Computed values

DFT-r2SCAN run on orthorhombic intermetallic FeCo2Pt6 (Fmmm) finished: calculated band gap = 0.00 eV
DFT-HSE06 run on triclinic C32H30O8S2 (P-1) finished: calculated band gap = 1.15 eV